Simulation summary

| Formula | Method | Minimum adatom–Hf distance in the ground-state adsorption geometry [angstrom] | Adatom height at the lowest-energy site, relative to the outermost atom of the clean surface [angstrom] | Absolute Hirshfeld spin moment of the adatom at its most stable site [μB] |
|---|---|---|---|---|
| a single Re adatom on Hf(0001) | PBEsol | 2.50 | 1.71 | 0.00 |